DFT results

Na₃SbSm₂Te₆ (C2/m, No. 12); r²SCAN+rVV10; VB1–VB2 splitting 0.08 eV